Simulation summary

RPBE//rev-vdW-DF2 run on Co(iPr-dad)2 adsorbed on Si-terminated CoSi2(111) precovered with 4.0 CH3 per nm², 1.49 nm² cell, iPr-dad: 1,4-diisopropyl-1,4-diazabutadiene (remark: the same calculation in rev-vdW-DF2 missed its lab check on clean surfaces) finished: adsorption energy E_ads (negative = bound) = 0.69 eV, coverage-induced change in adsorption energy from the clean surface (positive if weaker) = 0.28 eV
r2SCAN meta-GGA run on pentatitanium trisilicide (P6_3/mcm), Ga diffusion by exchange with a vacancy, on the Ti sublattice, in a pair with one Ti vacancy (remark: this method missed its lab check; an upper bound) finished: Q at fixed vacancy concentration = 2.26 eV
r2SCAN meta-GGA run on amorphous In-Ga-Zn oxide (In:Ga:Zn = 5:1:6), O atom (bonded to 1 In and 3 Zn at 1.96 to 2.25 Å), defect-free, quenched sample 5 (remark: such values missed their lab check; a learned potential made the glass) finished: ¹⁷O quadrupolar coupling constant C_Q = -2.81 MHz, quadrupolar asymmetry parameter ηQ = 0.78
r2SCAN meta-GGA run on silicon, complex of Pt at a substitutional site and Ge at a substitutional site, net magnetization 0 μB (q = 0), 1 μB (q = -1) (remark: the spin is unsure; the pair isn't bound at some charges; the carrier changes its orbital on the way; such barriers missed their lab check, and real ones can be far lower) finished: classical electron capture barrier at charge 0 from the configuration coordinate diagram = 0.01 eV, Marcus barrier for conduction-band electron capture by the 0 charge state = 0.01 eV